rock-salt LaS in Fm-3m, No. 225; BEEF-vdW; unit-cell edge length a: 5.908 Å [observed: a = 5.857 Å (rocksalt, powder XRD)]